r2SCAN run on Hf2Ti2N3 (C2/m), (201) surface finished: work function Φ = 3.41 eV
HSE06 run on TmAgW2O8 (P2/c, No. 13) finished: theoretical density = 8.37 g cm⁻³, energy above the convex hull of competing phases = 35 meV/atom
r2SCAN run on Sc3AsTe2 (R-3m, No. 166) finished: G = 46 GPa, Young modulus = 115 GPa
r2SCAN run on CeSnOS2 (P4/nmm) finished: theoretical density = 5.46 g cm⁻³, energy above the convex hull of competing phases = 10 meV/atom, cohesive energy per atom = 5.16 eV/atom, density of states at the Fermi level = 0.89 per eV per atom
r2SCAN run on Cr5N6 (P63/mcm, No. 193) finished: energy gain of the most stable spin configuration, collinear or otherwise, over ferromagnetic alignment = 78 meV per magnetic atom
HSE06 run on defect chalcopyrite HgGa2Te4 finished: net magnetization = 0.00 μ_B/atom
r2SCAN+rVV10 run on defect chalcopyrite CdGa2Se4 finished: net magnetization = 0.00 μ_B/atom
r2SCAN run on Ba3Pt2Zn(102) slab (Pnma, No. 62) finished: surface energy γ = 0.46 J m⁻²
r2SCAN, with faces that a learned potential relaxed and DFT didn't run on NbGaGe (Cmcm) finished: 5 nm particle formation energy from slabs optimized with a machine learning potential rather than DFT = -0.133 eV/atom
HSE06 run on HgInPSe (Pmn21, No. 31) finished: calculated min. direct gap = 0.72 eV
HSE06 run on SrSiTeO6 (P312, No. 149) finished: calculated bandgap = 5.53 eV
r2SCAN run on LiSc3Ru2 (P4/mmm, No. 123) finished: K0 = 58 GPa